Calculated properties

Q: What does the Bethe-Salpeter equation (on r²SCAN's bands, from HSE06's gap) give for Li2PbZnO4 (I-4) (gap: HSE06)?
A: The photon energy of the first bright exciton (counted from HSE06's gap) is 2.17 eV.